First-principles data

When LaFe2B2 (I4/mmm) is calculated with r²SCAN, the mean Bader basin volume (La) is 20.7 Å³, the mean Bader basin volume (Fe) is 11.3 Å³ and the mean Bader basin volume (B) is 12.6 Å³.